Relaxed structures from a DFT study of these cases:
- an O vacancy with added H near the interface of amorphous Al2O3 on SnO(001)
- an O vacancy near the interface of amorphous Al2O3 on SnO(001)

They can include metastable forms and reference structures, such as a clean host or a free molecule. Learned potentials proposed many of the starting structures, and made any amorphous part.

A periodic cell (Al50HO122Sn48, charge +1), relaxed in r2SCAN+rVV10:
221
Lattice="10.7281 0 0 0 10.7281 0 0 0 28.4067" pbc="T T T"
Sn 9.966 4.715 1.64
Sn 1.782 1.993 1.708
Sn 7.111 1.962 1.673
Sn 4.548 4.604 1.675
Sn 7.128 7.375 1.651
Sn 9.698 10.094 1.65
Sn 1.816 7.401 1.835
Sn 4.298 9.97 1.87
O 8.581 3.367 2.725
O 5.674 0.584 2.834
O 0.321 0.708 2.819
O 5.908 5.95 2.836
O 3.225 5.985 2.814
O 8.591 6.052 2.763
O 0.328 8.767 2.809
O 3.218 3.304 2.905
O 5.896 3.263 2.945
O 0.525 3.39 2.924
O 0.557 6.084 2.931
O 5.696 8.623 2.882
O 8.383 8.737 2.883
O 2.982 0.631 2.999
O 8.345 0.704 2.955
O 3.005 8.646 3.157
Sn 7.269 4.662 3.94
Sn 4.467 1.966 4.05
Sn 9.799 2.045 3.977
Sn 1.878 4.665 4.025
Sn 9.794 7.393 3.972
Sn 7.056 10.034 4.02
Sn 4.501 7.249 4.057
Sn 1.596 10.074 4.074
Sn 1.809 1.913 6.518
Sn 7.159 1.925 6.502
Sn 4.564 4.572 6.519
Sn 9.939 4.618 6.498
Sn 1.766 7.267 6.529
Sn 7.134 7.306 6.524
Sn 4.361 9.931 6.524
Sn 9.717 9.959 6.534
O 0.361 0.578 7.632
O 5.732 0.554 7.591
O 8.612 3.275 7.628
O 3.196 5.906 7.622
O 8.567 5.965 7.6
O 3.046 0.539 7.728
O 3.231 3.226 7.664
O 0.551 3.254 7.731
O 5.885 5.934 7.721
O 0.324 8.616 7.668
O 5.695 8.619 7.702
O 8.398 0.607 7.755
O 5.923 3.239 7.754
O 0.526 5.938 7.758
O 3.021 8.58 7.765
O 8.368 8.646 7.772
Sn 4.493 1.883 8.811
Sn 9.851 1.923 8.787
Sn 1.877 4.582 8.824
Sn 7.273 4.608 8.797
Sn 4.447 7.239 8.814
Sn 9.805 7.253 8.835
Sn 1.676 9.941 8.808
Sn 7.03 9.99 8.821
Sn 1.803 1.692 11.162
Sn 4.562 4.604 11.229
Sn 9.886 4.295 11.338
Sn 1.747 7.227 11.253
Sn 9.653 9.896 11.25
Sn 7.059 7.125 11.358
Sn 4.33 9.869 11.414
Sn 7.143 1.792 11.551
O 0.282 0.548 12.225
O 3.2 5.89 12.251
O 0.913 3.158 12.4
O 0.529 5.877 12.45
O 0.261 8.575 12.379
O 8.306 0.355 12.55
O 8.518 5.742 12.503
O 5.659 8.484 12.529
O 2.931 0.52 12.575
O 5.626 0.492 12.592
O 3.737 3.224 12.561
O 5.859 5.696 12.61
O 8.351 8.406 12.576
O 2.939 8.549 12.629
Sn 9.848 7.132 13.387
Sn 9.959 2.005 13.481
O 6.638 2.898 13.513
Sn 2.091 4.482 13.531
Sn 4.296 7.219 13.724
Sn 7.023 9.779 13.716
Sn 1.524 9.939 13.669
Sn 4.3 1.674 13.861
Sn 7.185 4.96 14.057
H 7.059 2.392 14.225
O 10.518 4.582 15.606
Al 10.442 6.552 15.895
O 1.548 6.282 16.043
O 3.117 8.829 16.351
Al 1.402 4.558 16.535
O 0.143 8.228 16.636
O 8.981 6.077 16.911
Al 1.924 7.747 16.939
O 2.635 3.494 16.967
Al 9.571 4.401 17.099
O 8.909 0.068 17.267
O 0.585 1.656 17.267
O 8.655 2.985 17.524
Al 3.893 9.816 17.537
O 5.867 4.072 17.607
Al 9.896 9.316 17.611
O 3.424 0.734 17.836
Al 9.722 1.54 17.848
Al 2.215 2.025 17.773
O 8.336 8.558 17.93
O 5.673 9.424 17.935
O 0.323 4.724 18.043
Al 7.355 10.235 18.152
Al 6.992 2.994 18.346
O 4.375 6.717 18.443
Al 8.382 6.871 18.373
O 1.741 7.127 18.625
O 6.724 1.253 18.659
O 6.773 6.659 18.88
Al 5.548 7.926 18.944
Al 5.765 5.159 18.981
O 3.054 9.345 19.042
O 10.724 9.455 19.184
Al 0.518 5.938 19.362
O 9.598 1.272 19.567
O 2.223 1.967 19.633
O 9.474 6.197 19.573
Al 3.257 6.183 19.665
Al 3.029 0.298 19.788
O 7.104 4.097 19.768
Al 1.6 8.597 19.907
O 7.695 10.138 19.935
O 1.917 5.033 20.16
Al 6.442 0.801 20.438
O 4.594 5.17 20.393
Al 9.548 10.099 20.428
O 4.577 0.603 20.616
O 5.691 8.421 20.671
Al 2.109 3.326 20.776
O 0.558 7.301 20.755
Al 9.992 2.054 21.047
O 3.008 7.389 20.996
O 1.912 10.023 21.054
Al 9.419 6.702 21.35
O 8.946 8.489 21.281
O 6.255 2.32 21.389
Al 7.255 3.909 21.547
Al 7.233 9.025 21.512
O 0.586 3.081 21.564
O 10.068 0.427 21.802
O 3.576 3.19 21.766
O 8.857 3.176 21.802
Al 4.634 1.812 21.938
O 7.866 5.827 21.87
Al 4.468 7.947 21.886
Al 1.49 6.456 22.063
O 6.867 10.703 22.076
Al 4.35 4.862 22.195
O 10.587 5.611 22.33
O 4.99 6.513 22.702
Al 2.104 9.513 22.72
Al 10.114 3.928 22.91
O 2.635 5.31 22.869
O 3.864 9.239 22.937
O 6.022 4.343 22.983
Al 6.731 6.359 23.124
O 6.906 8.257 23.074
O 1.496 7.877 23.206
Al 10.503 0.599 23.518
O 4.394 1.097 23.529
Al 7.388 0.628 23.594
O 1.368 10.643 23.818
O 10.498 2.32 23.901
O 7.294 2.287 24.102
O 8.952 10.698 24.101
O 9.114 4.423 24.322
Al 4.671 9.995 24.333
O 4.001 3.693 24.617
Al 2.658 4.845 24.603
Al 5.867 3.371 24.653
O 7.144 6.641 24.831
O 6.417 10.415 24.804
Al 1.447 7.469 24.915
Al 6.934 8.454 24.883
Al 3.735 1.853 25.067
O 1.072 4.321 25.167
O 5.135 8.423 25.241
Al 8.388 3.003 25.408
O 2.889 6.457 25.385
O 10.671 6.744 25.446
Al 0.49 2.565 25.55
O 3.599 10.628 25.607
O 2.098 1.857 25.677
Al 10.088 5.048 25.68
Al 1.683 0.025 25.785
O 1.421 8.936 25.791
O 5.294 2.051 25.864
O 6.981 4.04 25.884
Al 9.094 10.616 25.891
O 10.691 0.609 25.951
O 8.472 8.877 26.011
Al 7.064 5.724 26.335
Al 4.319 7.219 26.28
Al 6.317 0.758 26.409
O 8.021 1.2 26.405
O 9.856 3.341 26.431
Al 9.594 7.569 26.659
O 8.771 5.992 26.85
O 5.544 6.237 26.983
O 3.417 8.253 27.416
Al 3.882 10.008 27.357
Al 1.598 8.708 27.575
O 5.517 10.528 27.58
O 2.134 10.425 27.675
O 10.682 8.166 27.882

A periodic cell (Al50HO122Sn48, net moment 1 μB), relaxed in r2SCAN+rVV10:
221
Lattice="10.7281 0 0 0 10.7281 0 0 0 28.4067" pbc="T T T"
Sn 9.901 4.719 1.646
Sn 7.108 7.39 1.649
Sn 1.691 2.003 1.711
Sn 7.029 1.984 1.677
Sn 4.483 4.608 1.669
Sn 9.646 10.113 1.661
Sn 1.787 7.408 1.833
Sn 4.251 9.987 1.886
O 8.49 3.378 2.708
O 5.603 0.602 2.833
O 0.243 0.714 2.834
O 3.185 5.994 2.802
O 5.872 5.962 2.787
O 8.556 6.068 2.762
O 5.67 8.638 2.848
O 0.307 8.77 2.776
O 8.272 0.714 2.92
O 3.127 3.303 2.87
O 5.804 3.281 2.936
O 0.434 3.396 2.922
O 0.524 6.086 2.891
O 8.359 8.754 2.878
O 2.906 0.627 2.957
O 2.991 8.656 3.124
Sn 7.2 4.678 3.943
Sn 9.712 2.057 3.991
Sn 1.813 4.667 4.026
Sn 4.477 7.254 4.049
Sn 9.767 7.404 3.975
Sn 7.01 10.046 4.026
Sn 4.382 1.98 4.054
Sn 1.548 10.075 4.077
Sn 1.707 1.88 6.518
Sn 7.061 1.939 6.499
Sn 4.516 4.536 6.508
Sn 9.88 4.619 6.497
Sn 1.75 7.238 6.503
Sn 7.111 7.314 6.509
Sn 4.303 9.904 6.517
Sn 9.656 9.981 6.507
O 0.27 0.562 7.631
O 5.637 0.553 7.55
O 3.151 3.172 7.607
O 8.514 3.299 7.589
O 3.174 5.863 7.586
O 5.862 5.915 7.637
O 8.539 5.988 7.582
O 0.307 8.608 7.563
O 2.947 0.489 7.684
O 8.312 0.626 7.68
O 0.453 3.237 7.701
O 0.504 5.919 7.702
O 2.995 8.535 7.742
O 5.668 8.598 7.658
O 8.351 8.675 7.731
O 5.833 3.233 7.767
Sn 4.402 1.849 8.818
Sn 9.741 1.922 8.795
Sn 1.835 4.547 8.8
Sn 7.21 4.619 8.792
Sn 4.427 7.205 8.801
Sn 9.793 7.29 8.8
Sn 1.614 9.899 8.79
Sn 6.977 9.992 8.819
Sn 1.669 1.605 11.224
Sn 4.605 4.482 11.284
Sn 9.89 4.478 11.323
Sn 1.772 7.07 11.265
Sn 7.057 7.123 11.307
Sn 4.345 9.782 11.346
Sn 9.492 9.919 11.304
Sn 7.057 2.144 11.893
O 8.65 5.989 12.161
O 0.199 0.414 12.308
O 3.136 5.682 12.307
O 0.29 8.434 12.278
O 5.766 5.833 12.374
O 2.861 0.364 12.46
O 5.526 0.368 12.537
O 8.878 3.109 12.506
O 2.995 8.391 12.511
O 5.727 8.496 12.504
O 8.229 0.497 12.6
O 0.836 2.985 12.574
O 0.547 5.723 12.557
O 3.695 3.11 12.654
O 8.384 8.578 12.661
Sn 9.792 7.141 13.336
Sn 2.066 4.333 13.541
H 6.301 2.501 13.597
Sn 4.485 7.054 13.617
Sn 1.582 9.736 13.558
Sn 9.942 1.808 13.696
Sn 6.951 9.864 13.71
Sn 4.326 1.503 13.874
O 10.506 4.569 15.603
Al 10.419 6.549 15.818
Sn 4.661 4.091 15.94
O 1.531 6.284 16.021
Al 1.42 4.541 16.411
O 3.132 8.828 16.44
O 0.14 8.208 16.668
O 8.983 6.069 16.918
Al 1.915 7.737 16.908
O 2.765 3.59 17.068
Al 9.62 4.417 17.107
O 8.977 0.107 17.319
O 0.62 1.879 17.301
O 8.659 3.04 17.601
Al 9.934 9.33 17.62
Al 3.92 9.843 17.56
O 5.763 4.043 17.779
O 3.429 0.765 17.885
Al 9.763 1.597 17.872
Al 2.251 2.075 17.858
O 0.397 4.727 18.02
O 8.37 8.589 17.957
O 5.71 9.46 17.976
Al 7.402 10.254 18.162
Al 7.044 3.001 18.442
Al 8.437 6.895 18.368
O 4.469 6.669 18.523
O 1.816 7.136 18.633
O 6.75 1.28 18.7
O 6.834 6.695 18.92
Al 5.589 7.965 18.972
Al 5.793 5.247 19.133
O 3.149 9.362 19.107
O 0.051 9.481 19.192
Al 0.571 5.943 19.333
O 9.668 1.307 19.591
O 9.524 6.202 19.569
O 2.271 1.999 19.692
Al 3.28 6.203 19.711
Al 3.073 0.308 19.841
O 7.12 4.147 19.806
Al 1.653 8.611 19.915
O 7.741 10.168 19.957
O 1.952 5.041 20.181
Al 9.598 10.115 20.442
Al 6.481 0.805 20.477
O 4.611 5.189 20.487
O 4.62 0.627 20.656
O 5.733 8.433 20.707
Al 2.149 3.355 20.841
O 0.602 7.311 20.754
O 3.046 7.409 21.032
Al 10.039 2.067 21.087
O 1.94 10.042 21.076
Al 9.46 6.71 21.347
O 8.988 8.498 21.283
O 6.299 2.343 21.404
Al 7.281 9.039 21.538
O 0.627 3.096 21.618
Al 7.293 3.93 21.601
O 10.1 0.437 21.831
O 3.616 3.204 21.82
O 8.898 3.202 21.813
O 7.894 5.843 21.883
Al 4.507 7.964 21.927
Al 4.681 1.833 21.979
Al 1.513 6.478 22.084
O 6.904 10.716 22.103
Al 4.376 4.877 22.278
O 10.614 5.63 22.343
Al 2.134 9.529 22.744
O 5.023 6.533 22.757
Al 10.15 3.946 22.942
O 2.653 5.325 22.896
O 6.061 4.359 23.018
O 3.894 9.261 22.964
O 6.955 8.27 23.097
Al 6.773 6.38 23.156
O 1.519 7.895 23.224
Al 7.417 0.632 23.631
Al 10.531 0.603 23.56
O 4.433 1.114 23.561
O 1.405 10.662 23.836
O 10.506 2.327 23.925
O 7.319 2.298 24.113
O 8.978 10.693 24.125
O 9.134 4.437 24.337
Al 4.694 10.002 24.38
O 4.03 3.713 24.632
Al 2.676 4.857 24.636
Al 5.895 3.38 24.689
O 6.441 10.424 24.829
O 7.183 6.655 24.856
Al 1.464 7.484 24.937
Al 6.962 8.467 24.912
Al 3.764 1.853 25.102
O 1.086 4.328 25.172
O 5.161 8.423 25.245
Al 8.418 3.004 25.427
O 2.904 6.469 25.403
O 10.686 6.753 25.449
Al 0.512 2.571 25.573
O 3.632 10.651 25.647
O 2.123 1.874 25.697
Al 10.101 5.06 25.704
Al 1.719 0.032 25.829
O 1.453 8.947 25.809
O 10.72 0.62 25.95
O 5.324 2.068 25.893
O 7.017 4.047 25.904
Al 9.124 10.618 25.922
O 8.488 8.886 26.026
Al 4.337 7.234 26.298
Al 6.348 0.774 26.445
O 8.053 1.217 26.405
O 9.88 3.351 26.445
Al 7.087 5.73 26.36
Al 9.608 7.576 26.672
O 8.797 5.995 26.858
O 5.554 6.229 26.972
O 3.444 8.268 27.426
Al 3.908 10.024 27.443
Al 1.62 8.708 27.612
O 5.563 10.512 27.583
O 2.142 10.434 27.687
O 10.69 8.191 27.87

A periodic cell (Al50HO122Sn48, charge +3), relaxed in r2SCAN+rVV10:
221
Lattice="10.7281 0 0 0 10.7281 0 0 0 28.4067" pbc="T T T"
Sn 7.113 2.05 1.615
Sn 4.531 4.726 1.626
Sn 9.958 4.813 1.598
Sn 7.125 7.46 1.611
Sn 9.688 10.18 1.621
Sn 1.781 2.103 1.668
Sn 1.793 7.522 1.832
Sn 4.268 10.085 1.836
O 8.578 3.441 2.667
O 8.582 6.13 2.733
O 5.661 0.685 2.772
O 0.317 0.81 2.76
O 3.205 6.12 2.78
O 5.897 6.051 2.8
O 5.678 8.731 2.802
O 8.368 8.811 2.847
O 0.311 8.869 2.802
O 8.341 0.782 2.902
O 3.213 3.431 2.863
O 5.893 3.362 2.856
O 0.523 3.491 2.87
O 0.543 6.182 2.888
O 2.98 0.757 2.967
O 2.988 8.776 3.119
Sn 9.795 2.14 3.924
Sn 7.258 4.743 3.89
Sn 9.777 7.479 3.947
Sn 4.475 2.087 3.993
Sn 1.866 4.772 3.982
Sn 4.506 7.367 4.014
Sn 7.039 10.125 3.967
Sn 1.584 10.197 4.044
Sn 1.831 2.034 6.399
Sn 9.952 4.728 6.436
Sn 7.177 2.004 6.477
Sn 4.608 4.727 6.456
Sn 1.835 7.387 6.489
Sn 7.182 7.402 6.47
Sn 9.704 10.047 6.477
Sn 4.392 10.053 6.456
O 0.363 0.693 7.491
O 5.738 0.68 7.549
O 3.239 3.377 7.549
O 3.041 0.692 7.639
O 8.648 3.348 7.603
O 0.562 3.352 7.621
O 8.618 6.045 7.573
O 3.257 6.051 7.627
O 0.366 8.736 7.591
O 5.734 8.723 7.568
O 5.937 3.357 7.661
O 0.587 6.022 7.655
O 5.942 6.045 7.661
O 3.055 8.734 7.742
O 8.408 8.718 7.745
O 8.437 0.701 7.754
Sn 4.49 2.029 8.726
Sn 9.914 2.022 8.675
Sn 1.921 4.678 8.728
Sn 1.681 10.076 8.709
Sn 7.294 4.71 8.759
Sn 4.534 7.381 8.795
Sn 9.857 7.365 8.787
Sn 7.032 10.052 8.817
Sn 1.374 1.661 10.974
Sn 4.632 4.722 11.147
Sn 10.155 4.639 11.247
Sn 7.312 1.947 11.435
Sn 9.568 9.84 11.362
Sn 7.162 7.196 11.455
Sn 2.038 7.522 11.53
O 0.044 0.647 12.184
O 0.287 8.527 12.245
Sn 3.955 1.071 12.325
O 0.789 3.203 12.403
O 8.81 3.209 12.41
O 6.217 5.452 12.353
O 0.829 5.878 12.449
O 3.481 5.929 12.432
O 8.838 5.918 12.395
O 8.02 0.351 12.527
O 3.821 3.252 12.483
O 5.868 8.278 12.774
O 8.507 8.528 12.865
H 5.43 3.002 13.102
O 6.367 2.712 13.193
O 2.879 8.39 13.302
Sn 10.072 7.207 13.437
Sn 2.233 4.425 13.456
Sn 10.094 1.976 13.649
Sn 7.545 4.529 13.706
Sn 7.054 9.711 13.828
Sn 4.488 7.181 13.929
O 3.304 0.66 14.191
Sn 1.939 9.867 14.504
O 10.617 4.581 15.549
Al 10.552 6.6 15.931
Sn 4.488 2.68 16.111
O 1.717 6.249 16.17
O 3.111 8.928 16.319
Al 1.433 4.526 16.467
O 0.037 8.174 16.68
O 8.971 6 16.849
O 2.681 3.439 17.039
Al 9.58 4.344 16.963
Al 2.498 7.496 17.133
O 0.54 1.639 17.229
O 3.599 1.008 17.274
O 8.855 10.71 17.29
O 8.621 2.939 17.439
Al 3.871 10.008 17.479
Al 9.795 9.198 17.628
O 5.643 3.702 17.74
Al 9.673 1.47 17.808
Al 2.127 1.906 17.795
O 5.577 9.439 17.919
O 0.313 4.642 17.989
O 8.186 8.47 17.976
Al 7.302 10.158 18.143
O 3.987 7.018 18.222
Al 8.253 6.749 18.268
Al 7.075 2.827 18.382
O 6.647 1.148 18.64
O 6.538 6.474 18.581
O 1.613 7.137 18.67
Al 5.456 7.875 18.803
O 2.799 9.67 18.884
Al 5.783 4.926 19.047
O 10.587 9.411 19.229
Al 0.406 5.878 19.313
O 9.489 1.329 19.523
O 9.347 6.139 19.522
O 2.224 1.83 19.598
Al 3.124 6.227 19.625
O 7.137 4.009 19.73
Al 1.418 8.574 19.874
O 7.63 10.084 19.941
Al 2.857 0.199 20.124
O 1.861 4.983 20.082
O 4.517 5.24 20.231
Al 6.379 0.71 20.44
Al 9.43 9.984 20.479
O 5.631 8.307 20.554
O 4.496 0.541 20.65
Al 2.054 3.287 20.714
O 0.446 7.218 20.759
O 2.946 7.436 20.919
Al 9.931 1.995 21.033
O 1.787 9.896 21.127
O 6.219 2.268 21.314
Al 9.316 6.612 21.318
O 8.837 8.396 21.298
O 0.562 2.986 21.512
Al 7.129 8.943 21.49
O 3.571 3.174 21.62
Al 7.227 3.839 21.578
O 9.989 0.361 21.771
O 8.818 3.12 21.797
O 7.75 5.746 21.818
Al 4.416 7.912 21.84
Al 4.614 1.801 21.944
Al 4.258 4.823 22.142
Al 1.347 6.372 22.08
O 6.756 10.623 22.063
O 10.475 5.512 22.3
O 4.892 6.442 22.614
O 2.548 5.233 22.798
Al 2.015 9.375 22.795
Al 10.053 3.844 22.94
O 5.918 4.272 22.919
O 3.789 9.18 22.908
O 6.74 8.176 23.026
Al 6.622 6.282 23.093
O 1.406 7.757 23.229
Al 10.414 0.512 23.518
O 4.302 1.064 23.495
Al 7.29 0.549 23.588
O 1.281 10.562 23.807
O 10.42 2.238 23.855
O 7.182 2.223 24.046
O 8.852 10.606 24.06
O 8.997 4.343 24.298
Al 4.579 9.909 24.339
Al 5.757 3.291 24.64
O 3.903 3.617 24.556
Al 2.562 4.767 24.56
O 7.046 6.562 24.786
O 6.316 10.336 24.777
Al 6.825 8.373 24.865
Al 1.348 7.372 24.956
Al 3.634 1.77 25.055
O 0.95 4.249 25.054
O 5.028 8.333 25.201
Al 8.278 2.917 25.394
O 2.797 6.361 25.367
O 10.561 6.662 25.44
Al 0.393 2.493 25.516
O 3.508 10.572 25.585
O 1.998 1.795 25.659
Al 9.962 4.976 25.664
O 5.195 1.983 25.842
O 6.876 3.966 25.849
O 1.341 8.86 25.784
Al 1.59 10.681 25.797
O 10.588 0.535 25.885
Al 8.995 10.528 25.862
O 8.359 8.797 25.972
O 7.928 1.141 26.334
Al 6.959 5.649 26.307
Al 4.216 7.152 26.276
Al 6.223 0.694 26.391
O 9.764 3.267 26.394
Al 9.478 7.495 26.654
O 8.659 5.911 26.817
O 5.449 6.167 26.947
O 3.329 8.199 27.397
Al 3.789 9.953 27.381
O 5.448 10.429 27.531
Al 1.498 8.646 27.598
O 2.03 10.373 27.647
O 10.566 8.117 27.848

A periodic cell (Al50HO122Sn48, charge +1), relaxed in r2SCAN+rVV10:
221
Lattice="10.7281 0 0 0 10.7281 0 0 0 28.4067" pbc="T T T"
Sn 7.005 2.09 1.61
Sn 4.482 4.77 1.617
Sn 9.921 4.839 1.599
Sn 7.123 7.496 1.594
Sn 9.635 10.215 1.621
Sn 1.669 2.162 1.668
Sn 1.784 7.577 1.838
Sn 4.211 10.138 1.839
O 8.484 3.467 2.612
O 8.58 6.159 2.718
O 5.659 8.774 2.746
O 5.562 0.733 2.794
O 8.239 0.8 2.846
O 0.212 0.857 2.765
O 3.116 3.485 2.813
O 5.894 6.092 2.759
O 3.207 6.188 2.757
O 8.351 8.838 2.844
O 0.297 8.913 2.784
O 2.877 0.807 2.911
O 5.8 3.407 2.866
O 0.43 3.535 2.913
O 0.542 6.222 2.854
O 2.979 8.838 3.112
Sn 9.682 2.176 3.928
Sn 7.214 4.78 3.881
Sn 4.365 2.142 3.999
Sn 1.821 4.824 3.993
Sn 4.505 7.414 4
Sn 9.762 7.513 3.951
Sn 6.983 10.152 3.962
Sn 1.528 10.253 4.05
Sn 7.036 2.047 6.447
Sn 1.644 2.114 6.467
Sn 4.565 4.755 6.465
Sn 9.927 4.75 6.455
Sn 7.197 7.428 6.477
Sn 1.832 7.471 6.497
Sn 4.296 10.091 6.465
Sn 9.638 10.107 6.494
O 3.131 3.434 7.531
O 8.5 3.39 7.477
O 5.725 8.749 7.519
O 2.886 0.746 7.596
O 5.57 0.709 7.564
O 8.243 0.69 7.632
O 0.204 0.757 7.567
O 0.606 6.111 7.627
O 3.286 6.131 7.575
O 5.967 6.06 7.635
O 8.643 6.076 7.583
O 0.363 8.808 7.59
O 0.438 3.443 7.744
O 5.817 3.377 7.713
O 8.404 8.741 7.764
O 3.05 8.802 7.79
Sn 4.35 2.064 8.727
Sn 7.273 4.715 8.743
Sn 1.61 10.155 8.745
Sn 9.709 2.074 8.781
Sn 1.888 4.768 8.767
Sn 4.535 7.42 8.779
Sn 9.872 7.408 8.794
Sn 6.964 10.097 8.785
Sn 1.469 1.706 10.967
Sn 4.689 4.758 11.169
Sn 10.197 4.622 11.258
Sn 7.203 7.258 11.43
Sn 9.579 9.914 11.369
Sn 7.178 1.986 11.489
Sn 2.043 7.593 11.542
O 0.049 0.713 12.163
Sn 4.014 1.088 12.261
O 8.88 5.984 12.325
O 0.303 8.602 12.31
O 8.824 3.279 12.421
O 6.246 5.549 12.386
O 3.511 5.99 12.42
O 8.046 0.409 12.515
O 0.826 3.25 12.479
O 3.861 3.305 12.506
O 0.865 5.936 12.464
O 5.848 8.349 12.689
O 8.479 8.565 12.889
H 5.488 3.103 13.221
O 6.433 2.86 13.334
O 2.929 8.477 13.318
Sn 10.061 7.245 13.431
Sn 2.261 4.487 13.45
Sn 10.09 2.018 13.625
Sn 7.613 4.625 13.727
Sn 6.981 9.806 13.757
Sn 4.551 7.221 13.89
O 3.357 0.813 14.333
Sn 1.958 9.901 14.502
O 10.613 4.56 15.528
Sn 4.295 2.212 15.664
Al 10.561 6.563 15.913
O 1.724 6.201 16.171
O 3.122 8.847 16.322
Al 1.47 4.459 16.361
O 0.055 8.14 16.668
O 2.615 3.245 16.83
O 9.013 5.961 16.877
Al 9.611 4.299 16.964
Al 2.535 7.416 17.128
O 3.552 0.854 17.235
O 0.535 1.444 17.294
O 8.842 10.667 17.288
O 8.663 2.896 17.48
Al 3.878 9.895 17.492
Al 9.814 9.169 17.608
O 5.718 3.785 17.725
Al 9.66 1.409 17.839
Al 2.131 1.819 17.752
O 5.594 9.385 17.934
O 0.366 4.565 17.967
O 8.216 8.432 17.976
Al 7.307 10.12 18.137
O 4.028 6.976 18.244
Al 7.038 2.826 18.325
Al 8.296 6.715 18.285
O 6.676 1.125 18.647
O 6.597 6.466 18.659
O 1.65 7.085 18.674
Al 5.493 7.833 18.833
O 2.832 9.58 18.916
Al 5.839 4.896 19.054
O 10.608 9.369 19.215
Al 0.451 5.807 19.282
O 9.402 6.088 19.526
O 9.507 1.196 19.567
O 2.277 1.783 19.57
Al 3.169 6.181 19.637
O 7.181 3.955 19.759
Al 1.423 8.538 19.857
O 7.63 10.034 19.936
Al 2.892 0.151 20.113
O 1.907 4.933 20.073
O 4.567 5.212 20.259
Al 6.411 0.685 20.432
Al 9.455 9.997 20.448
O 5.645 8.279 20.581
O 4.524 0.498 20.657
Al 2.099 3.232 20.683
O 0.483 7.184 20.76
Al 9.965 1.94 21.046
O 2.972 7.356 20.965
O 1.814 9.856 21.126
O 6.248 2.222 21.341
Al 9.377 6.589 21.31
O 8.876 8.373 21.281
O 0.6 2.941 21.476
Al 7.168 8.912 21.483
O 3.6 3.133 21.623
Al 7.266 3.793 21.571
O 10.033 0.315 21.798
O 8.857 3.069 21.811
O 7.812 5.714 21.832
Al 4.641 1.758 21.946
Al 4.446 7.864 21.862
Al 4.304 4.79 22.136
Al 1.411 6.346 22.067
O 6.802 10.592 22.063
O 10.536 5.474 22.301
O 4.941 6.405 22.643
O 2.597 5.198 22.809
Al 2.046 9.339 22.791
Al 10.093 3.815 22.93
O 5.963 4.234 22.923
O 3.821 9.145 22.918
O 6.794 8.146 23.027
Al 6.677 6.252 23.093
O 1.44 7.723 23.235
Al 10.461 0.481 23.54
O 4.336 1.029 23.503
Al 7.33 0.517 23.585
O 10.492 2.216 23.847
O 1.331 10.527 23.814
O 7.228 2.189 24.056
O 8.89 10.585 24.072
O 9.047 4.306 24.3
Al 4.614 9.879 24.347
Al 5.8 3.26 24.636
O 3.946 3.583 24.569
Al 2.609 4.74 24.566
O 7.093 6.533 24.787
O 6.354 10.307 24.775
Al 6.864 8.344 24.86
Al 1.386 7.341 24.96
Al 3.678 1.735 25.066
O 1.002 4.224 25.083
O 5.069 8.3 25.195
Al 8.317 2.885 25.401
O 2.837 6.335 25.373
O 10.596 6.631 25.437
Al 0.442 2.468 25.517
O 3.554 10.546 25.599
O 2.041 1.764 25.666
Al 10.006 4.944 25.668
O 5.242 1.951 25.846
O 6.917 3.937 25.847
O 1.387 8.826 25.79
Al 1.637 10.646 25.802
O 10.63 0.504 25.867
Al 9.035 10.497 25.872
O 8.393 8.766 25.965
O 7.97 1.11 26.345
Al 6.997 5.62 26.306
Al 4.254 7.133 26.28
Al 6.266 0.658 26.397
O 9.805 3.231 26.394
Al 9.509 7.464 26.649
O 8.697 5.877 26.812
O 5.485 6.137 26.936
O 3.371 8.177 27.404
Al 3.826 9.934 27.421
O 5.5 10.377 27.522
Al 1.53 8.621 27.616
O 2.056 10.351 27.64
O 10.587 8.106 27.83
